DFT results

| Compound | Symmetry | Functional | Volume per atom [Å³/atom] |
|---|---|---|---|
| Be4I5Br3 | P1 | PBE+D3(BJ) | 31.1 |